When C2/m β-Ga$_2$O$_3$ with 4.17% Re-for-Ga substitution (1.6×10²¹ dopants per cm³) (neutral dopant in a periodic supercell, site coordinated by 6 O, undoped r2SCAN lattice parameters, C$_s$ site symmetry, without SOC) is calculated with r2SCAN (remark: the same calculation in HSE06 missed its lab check; dopant states pin the Fermi level, so the carrier count is an estimate), the theoretical ΔE$_g$ on doping (host-like band edges) is 0.132 eV.

We ran LAK on r²SCAN geometries on AlSb (F-43m) with Be replacing 3.12% of the Al atoms (5.4×10²⁰ cm⁻³) (neutral dopant repeated periodically, cell clamped at the dopant-free r2SCAN+rVV10 lattice, SO coupling ignored) (remark: the same calculation in HSE06 missed its lab check) and found that its theoretical ΔE$_g$ on doping (host-like band edges) is -0.022 eV.

We ran LAK on r²SCAN geometries on Nb-doped cubic SrTiO$_3$ (Pm-3m) with 6.25% of the Ti sites substituted (1.0×10²¹ cm⁻³) (without spin-orbit coupling, periodic arrangement of neutral dopant atoms, undoped bulk r2SCAN cell dimensions) (remark: the same calculation in HSE06 missed its lab check; forms that distort the whole host were lower) and found that its theoretical ΔE$_g$ on doping (host-like band edges) is 0.091 eV.

When MgZnO$_2$ (Pmc2₁) with 6.25% Nb substitution for Zn (1.3×10²¹ cm⁻³) (non-SOC calculation, ordered alloy host at its undoped r2SCAN lattice constants, periodic neutral impurity array) is calculated with HSE06 on r²SCAN geometries (remark: this method missed its lab check), the theoretical ΔE$_g$ on doping (host-like band edges) is -0.105 eV.

When hexagonal GaN (P63mc) with Ti substituting for 6.25% of the Ga atoms (2.7×10²¹ cm⁻³) (periodic array of neutral dopants, undoped r2SCAN lattice, site symmetry m, no SOC) is calculated with LAK on r²SCAN geometries (remark: the same calculation in HSE06 missed its lab check; another form is close in energy, and other methods may prefer it; dopant states pin the Fermi level, so the carrier count is an estimate), the theoretical ΔE$_g$ on doping (host-like band edges) is 0.207 eV.

We ran TASK on r²SCAN geometries on heavily beryllium-doped GaSb (F-43m, 1.1×10²¹ dopant atoms/cm³ on 6.25% of the gallium sites) (neutral dopant repeated periodically, cell clamped at the dopant-free r2SCAN+rVV10 lattice, SO coupling ignored) (remark: the same calculation in HSE06 missed its lab check) and found that its theoretical ΔE$_g$ on doping (host-like band edges) is 0.091 eV.

When Mo-substituted rutile GeO$_2$ (P42/mnm) ([Mo] = 2.2×10²¹ cm⁻³, 6.25% of Ge sites) (without spin-orbit coupling, periodic arrangement of neutral dopant atoms, undoped bulk r2SCAN cell dimensions) is calculated with HSE06 on r²SCAN geometries (remark: not checked against measurements; other states lie between the host-like edges), the theoretical ΔE$_g$ on doping (host-like band edges) is 0.303 eV and the theoretical gap between occupied and unoccupied bands of the doped supercell at the sampled k-points is 1.940 eV.

When InAs (F-43m) with Hg on 3.12% of the In sites (5.6×10²⁰ cm⁻³) (periodic array of neutral dopants, at the undoped r2SCAN+rVV10 lattice, no spin-orbit coupling) is calculated with r2SCAN (remark: the same calculation in HSE06 missed its lab check), the theoretical ΔE$_g$ on doping (host-like band edges) is -0.065 eV.

We ran LAK on r²SCAN geometries on GaAlAs2 (P-4m2) with C on 12.5% of the Al sites (1.4×10²¹ cm⁻³) (ordered alloy, periodic array of neutral dopants, at the undoped r2SCAN lattice, no spin-orbit coupling) (remark: not checked against measurements) and found that its theoretical ΔE$_g$ on doping (host-like band edges) is -0.124 eV.

We ran r2SCAN on α-Ga$_2$O$_3$ in space group R-3c with Ge on 1.56% of its Ga sites, N(Ge) = 6.5×10²⁰ cm⁻³ (without spin-orbit coupling, periodic arrangement of neutral dopant atoms, undoped bulk r2SCAN cell dimensions) (remark: the same calculation in HSE06 missed its lab check) and found that its theoretical ΔE$_g$ on doping (host-like band edges) is -0.055 eV.

We ran LAK on r²SCAN geometries on GaP (F-43m) with Si on 3.12% of the P sites (7.7×10²⁰ cm⁻³) (periodic array of neutral dopants, at the undoped r2SCAN lattice, no spin-orbit coupling) (remark: the same calculation in HSE06 missed its lab check) and found that its theoretical ΔE$_g$ on doping (host-like band edges) is -0.132 eV.

We ran r2SCAN on Pmc2₁ MgZnO$_2$ with an Hf-for-Mg substitution level of 3.12% (6.6×10²⁰ cm⁻³) (non-SOC calculation, ordered alloy host at its undoped r2SCAN lattice constants, periodic neutral impurity array) (remark: the same calculation in HSE06 missed its lab check) and found that its theoretical ΔE$_g$ on doping (host-like band edges) is -0.081 eV.

We ran r2SCAN on Zn$_2$SnO$_4$ (P$_{4122}$) doped to 3.1×10²¹ cm⁻³ with Ce on the Sn sublattice (25% of sites) (without spin-orbit coupling, periodic arrangement of neutral dopant atoms, undoped bulk r2SCAN cell dimensions) (remark: the same calculation in HSE06 missed its lab check; other states lie between the host-like edges) and found that its theoretical ΔE$_g$ on doping (host-like band edges) is 0.337 eV.

When Zr-doped cubic SrTiO$_3$ (Pm-3m) with 12.5% of the Ti sites substituted (2.1×10²¹ cm⁻³) (without spin-orbit coupling, periodic arrangement of neutral dopant atoms, undoped bulk r2SCAN cell dimensions) is calculated with TASK on r²SCAN geometries (remark: the same calculation in HSE06 missed its lab check; forms that distort the whole host were lower), the theoretical ΔE$_g$ on doping (host-like band edges) is 0.113 eV.